r²SCAN predicts that a (0001)-oriented surface of trigonal Te [#152] (d_slab = 5.9 Å) has an ionisation energy of 5.8 eV. In experiments on Te (P3121), the ionisation energy is 4.9 eV (photoemission threshold). GGA-PBEsol gives Si substituting for Al (4-fold site) in Al2NP [P3m1] (under -2% of biaxial strain in the (0001) plane (on the ordered crystal's own axes), 1 in 18) a length of lattice vector a of 3.390 angstrom, a c of 5.822 angstrom, a mean shortest interatomic distance from the doping site of 1.804 angstrom and a change in average atomic volume of 0.040 %. GGA-PBE predicts that a neutral gallium vacancy defect (site 2 of 2) in ordered In₀.₅Ga₀.₅As [#160] (supercell size: 32 atoms, reference: pure elements) (remark: doubtful) has a formation energy E_f of 3.0 eV. PET-OMat-S (machine-learned potential) gives the (100) surface of tetragonal WO3 [P4/ncc] (8.0 Å film) (remark: doubtful) a surface energy γ of 0.9 J/m^2. optB88-vdW predicts that the (010) surface of SrCa3O4 [C2/m] (8.6 Å film) (remark: doubtful) has a conduction band minimum below the vacuum level of 2.0 eV. WC predicts that a (110)-oriented surface of ordered PbS₀.₅Se₀.₅ [#123] (d_slab = 12.2 Å) (remark: doubtful: it includes the strain energy of another functional's geometry) has a surface energy γ of 0.2 J/m^2. DFT-LDA gives a nanosheet of 4H-SnS₂ (N = 2 layers) a conduction band minimum below the vacuum level of 5.6 eV. Measurements on SnS2 (P-3m1) find an electron affinity of 4.16 eV (single crystal, 300 K, slight surface contamination, possible band bending, XPS and IPES). rigid-ion Morse (force field) gives the (001) surface of LiAlO2 [P41212] (6.3 Å film) a surface energy γ of 2.0 J/m^2. PET-OMat-S (machine-learned potential) gives Tl2VCS [P-6m2] a Voigt–Reuss–Hill shear modulus of 25.07 GPa, a VRH-averaged elastic modulus E of 66.23 GPa, a second-order elastic constant C11 of 116.3 GPa, a second-order elastic constant C12 of 65.51 GPa, a second-order elastic constant C13 of 19.20 GPa and a second-order elastic constant C33 of 119.5 GPa. GGA-PBE gives the (110) surface of thortveitite-type In2Ge2O7 [C2/m] (10.6 Å film) a surface energy γ of 0.7 J/m^2. GGA-PBE predicts that the (110) surface of Heusler TiRu2Al [Fm-3m] (17.0 Å film) has an electronic density of states near the Fermi level (within about 0.2 eV) of 0.746 states/eV per atom. PET-MAD-S 1.6 (machine-learned potential) predicts that P substituting for As in Al2SbAs [P-4m2] (1 in 8) has a ΔE_sub of -0.1 eV. GGA-PBEsol gives a (001)-oriented surface of CoWP [#62] (d_slab = 13.4 Å) an electronic density of states near the Fermi level (within about 0.2 eV) of 0.674 states/eV per atom. GGA-PBEsol gives a (100)-oriented surface of In₂O₃ [#60] (d_slab = 8.0 Å) an avg. NN distance rNN of 2.095 angstrom, a vertical distance between the film's topmost and bottommost nuclei of 6.282 angstrom and a minimum atomic pair distance r_min of 2.062 angstrom. GGA-PBEsol predicts that a neutral Cu-on-Hf antisite in Cu2ZnHfS4 [I-4] (32-atom cell) has a mean radial shift ⟨Δr⟩ of the defect's first neighbours (negative if inward) of -0.142 angstrom and a maximum host-atom displacement of 0.152 angstrom. r²SCAN gives a (110)-oriented surface of InGa₂P₃ [#36] (d_slab = 3.9 Å) a conduction band minimum below the vacuum level of 3.4 eV.